{"compound": "zinc telluride", "space_group": "F-43m, cubic", "system": "Y_Zn", "method": "HSE06", "remark": "this method missed its lab check", "lowest stable net charge [e]": -1}